## AgCuAsO4 (space group I-4, #82), +4.5% shear strain between [100] and [001]
LDA+U results
net spin moment: 0.14 μB/atom

## V2Zn5Fe (space group C222)
v2-sregTM results
remark: doubtful
net spin moment: 0.12 μB/atom

## FeAsS4 (space group C2/m, #12)
r²SCAN+rVV10 results
remark: not the ground state
net spin moment: 0.17 μB/atom

## neodymium iridium silicide NdIrSi3 (space group I4mm, #107), on the lattice of NdCoSi3
PBEsol results
net spin moment: 0.64 μB/atom